Calculated properties

Pd3Ni3Na4 (space group Cm, monoclinic); LDA (remark: doubtful: it includes the strain energy of another functional's geometry); mixing enthalpy with respect to Immm Na2Pd3 and Immm Na2Ni3 -5.878 meV/atom